DFT results

LiPt$_{2}$Al$_{4}$ (P4/mmm, no. 123) by G0W0 from r2SCAN -> G0W0 electron lifetime at 2 eV 5.9 fs, G0W0 electron inelastic mean free path at 2 eV 6.7 nm, G0W0 electron inelastic mean free path at 5 eV 2.6 nm, inelastic lifetime τ of 2 eV holes in the G0W0 approximation 6.0 fs, hole λ$_{inel}$ (2 eV, G₀W₀) 5.5 nm